Calculated properties

At the AM05+U+SOC level, Cu2ZnO4 (space group Fd-3m) shows a maximum local spin moment of 0.914 Bohr magnetons and a maximum absolute local orbital moment of 0.083 Bohr magnetons.

At the HSE06 hybrid DFT level, RhSn4 intermetallic (space group P3_121) (+2% biaxial strain in the (11-20) plane) shows a calculated bandgap energy of 0.0 eV.

According to MGGAC, Cr3Si-type Mo3Al (+1.5% biaxial strain in the (111) plane) (remark: doubtful: the average over energy may be far from the value at the Fermi level itself, and can even change the other way) has a density of states within about 0.2 eV of the Fermi energy of 0.470 states/eV per atom.

At the r²SCAN+D3(BJ) level, C6H4S4 (space group P2_1/c) (at 6 GPa) shows a largest S–ligand distance in the first coordination shell of 1.737 Å and a volume change of -19.56 %.

At the HSE06+BSE level, C6H6In2F2S4 (space group P-1) (at 1 GPa) shows a lowest direct exciton binding energy of 0.857 eV, a lowest dipole-allowed exciton energy of 3.413 eV and an index of refraction at 589 nm (excitons included) of 2.134.

According to r²SCAN+D3(BJ), PbH3Br (space group Cmc2_1) (remark: without LO-TO splitting) has a highest-frequency Γ mode without LO–TO splitting of 1896 cm⁻¹.

According to PET-OMat-S (machine-learned potential), AuPd2CuSn2 (space group P3m1) (remark: without LO-TO splitting) has a highest-frequency Γ mode without LO–TO splitting of 161 cm⁻¹.

At the GFN1-xTB (tight binding) level, TiSe2 (space group R3m) (remark: doubtful: it relaxed to a cell whose proportions differ from the given one's by over 8%) shows a density of states within about 0.2 eV of the Fermi energy of 1.728 states/eV per atom and a ⟨vF⟩ of 0.596 10⁵ m/s.

At the DFT (PBEsol) level, Hf6AlGaN (hafnium aluminum gallium nitride) (space group P3m1) shows a K0 of 131 GPa.

According to DFT (PBEsol), Cr2FeNi3 (space group P4/mmm) has a V/N of 11 Å³/atom.

At the rev-vdW-DF2 level, CuGa2SiO6 (space group P-6m2) shows a formation enthalpy of -1.8 eV per atom.

At the DFT (PBEsol) level, AgAlSiSe4 (space group I-4) shows an elastic constant C13 of 32.54 GPa, an elastic constant C33 of 56.06 GPa, an elastic constant C44 of 29.63 GPa, a Poisson's ratio from the Hill-averaged bulk and shear moduli of 0.270, a longitudinal sound speed in the polycrystalline material of 3.715 km s⁻¹ and a vt (polycrystal) of 2.085 km s⁻¹.